DFT results

Calculations on ordered Al0.5In0.5SiS3 (Cm, no. 8) (uniaxial ε_[100] = +2.4%, ε_⊥ = 0) with r2SCAN+D3(BJ) yield an average distance from each atom to its closest neighbor of 2.220 Å, a min. In–1NN distance of 2.653 Å and a maximum first-shell bond length around indium of 3.031 Å.
With DFT (r2SCAN), we obtain for SrLaZnIn (F-43m, no. 216) (using the CaLaZnIn cell parameters) an average distance from each atom to its closest neighbor of 3.311 Å and an average of the 8 shortest interatomic distances from the Sr site of 3.311 Å.
With r2SCAN+D3(BJ), we obtain for Zr3S4Se2 (C2/m, no. 12) (using the Sn3S4Se2 cell parameters) an average distance from each atom to its closest neighbor of 2.580 Å and an average of the 6 shortest interatomic distances from the Zr site of 2.608 Å.
With hybrid DFT (HSE06), we obtain for CsPbBr3 (R-3c, no. 167) ((0001) in-plane biaxial strain of +3%, no out-of-plane cell relaxation) an average distance from each atom to its closest neighbor of 3.221 Å, a min. Pb–1NN distance of 3.064 Å and a maximum first-shell bond length around lead of 3.064 Å.
Calculations on CaTlO6Br (P312, no. 149) (using the CaTlO6I cell parameters) with DFT (r2SCAN) yield an average distance from each atom to its closest neighbor of 1.936 Å and an average of the 6 shortest interatomic distances from the Br site of 1.813 Å.
Calculations on IrAl3 (P2/c, no. 13) (using the AgAl3 cell parameters) with DFT (r2SCAN) yield an average distance from each atom to its closest neighbor of 2.714 Å and an average of the 12 shortest interatomic distances from the Ir site of 2.870 Å.
Calculations on Y2InSbTe6 (Cm, no. 8) (using the Bi2InSbTe6 cell parameters) with r2SCAN+D3(BJ) yield an average distance from each atom to its closest neighbor of 2.938 Å and an average of the 6 shortest interatomic distances from the Y site of 3.071 Å.
Calculations on YInF4 (C2/c) (on the lattice of ScInF4) with DFT (r2SCAN) yield an average distance from each atom to its closest neighbor of 2.200 Å and an average of the 6 shortest interatomic distances from the Y site of 2.159 Å.
With DFT (r2SCAN), we obtain for tetrataenite (NiFe) (shear strain of +2.4% between the [001] and [100] directions) an average distance from each atom to its closest neighbor of 2.484 Å, a min. Fe–1NN distance of 2.484 Å and a maximum first-shell bond length around iron of 2.527 Å.
With DFT (PBEsol), we obtain for ErCu4Zn (F-43m) (on the lattice of ScCu4Zn) an average distance from each atom to its closest neighbor of 2.542 Å and an average of the 16 shortest interatomic distances from the Er site of 2.867 Å.
With DFT (r2SCAN), we obtain for TaNbCN (Imm2) (on the lattice of TaMoCN) an average distance from each atom to its closest neighbor of 2.197 Å and an average of the 6 shortest interatomic distances from the Nb site of 2.232 Å.
With DFT (r2SCAN), we obtain for AlN (P42/mnm) (+2% biaxial strain in the (110) plane, other dimensions held) an average distance from each atom to its closest neighbor of 1.891 Å, a min. N–1NN distance of 1.885 Å and a maximum first-shell bond length around nitrogen of 1.934 Å.
With DFT (PBEsol), we obtain for ordered AlP0.5Sb0.5 (C2/m, no. 12) (using the Ga2PSb cell parameters) an average distance from each atom to its closest neighbor of 2.625 Å and an average of the 3 shortest interatomic distances from the Al site of 2.537 Å.
Calculations on CoSi (Pnma, no. 62) (uniaxial ε_[010] = +1%, ε_⊥ = 0) with DFT (r2SCAN) yield an average distance from each atom to its closest neighbor of 2.270 Å, a min. Co–1NN distance of 2.270 Å and a maximum first-shell bond length around cobalt of 2.359 Å.
With r2SCAN+rVV10, we obtain for SnSe (R-3m, no. 166) (using the GeSe cell parameters) an average distance from each atom to its closest neighbor of 2.657 Å and an average of the 3 shortest interatomic distances from the Sn site of 2.657 Å.
With DFT (PBEsol), we obtain for GeS2 (Fdd2) (+1.6% uniaxial strain along [010], other dimensions held) an average distance from each atom to its closest neighbor of 2.231 Å, a min. S–1NN distance of 2.228 Å and a maximum first-shell bond length around sulfur of 2.243 Å.
Calculations on ordered PbCdS1.5Se0.5 (R-3m, no. 166) (shear strain of +1.2% between the [1-100] and [0001] directions) with hybrid DFT (HSE06) yield an average distance from each atom to its closest neighbor of 2.839 Å, a min. S–1NN distance of 2.753 Å and a maximum first-shell bond length around sulfur of 2.961 Å.
With DFT (r2SCAN), we obtain for ScNbO4 (C2/m, no. 12) (using the AlNbO4 cell parameters) an average distance from each atom to its closest neighbor of 1.862 Å and an average of the 6 shortest interatomic distances from the Sc site of 2.006 Å.
With hybrid DFT (HSE06), we obtain for ordered LiSr0.5Ca0.5Bi (P-3m1, no. 164) (using the Li2SrCaSb2 cell parameters) an average distance from each atom to its closest neighbor of 2.948 Å and an average of the 3 shortest interatomic distances from the Bi site of 2.762 Å.
Calculations on HfV2S4Se2 (P-3m1, no. 164) (using the TiV2S4Se2 cell parameters) with rVV10 yield an average distance from each atom to its closest neighbor of 2.455 Å and an average of the 6 shortest interatomic distances from the Hf site of 2.510 Å.
With DFT (r2SCAN), we obtain for Pd2Si3 (P6_3/mmc, no. 194) (uniaxial ε_[0001] = +2.4%, ε_⊥ = 0) an average distance from each atom to its closest neighbor of 2.487 Å, a min. Si–1NN distance of 2.457 Å and a maximum first-shell bond length around silicon of 2.612 Å.
With DFT (r2SCAN), we obtain for BeZnSeTe (R3m, no. 160) (uniaxial ε_[1-100] = +4.5%, ε_⊥ = 0) an average distance from each atom to its closest neighbor of 2.362 Å, a min. Se–1NN distance of 2.234 Å and a maximum first-shell bond length around selenium of 2.527 Å.
With DFT (r2SCAN), we obtain for Ta2Pd (I4/mcm) (on the lattice of Ta2Ni) an average distance from each atom to its closest neighbor of 2.568 Å and an average of the 10 shortest interatomic distances from the Pd site of 2.597 Å.
Calculations on Sr4Sb2O (I4mm) (+2.4% biaxial strain in the (001) plane, other dimensions held) with DFT (r2SCAN) yield an average distance from each atom to its closest neighbor of 2.894 Å, a min. Sr–1NN distance of 2.550 Å and a maximum first-shell bond length around strontium of 3.926 Å.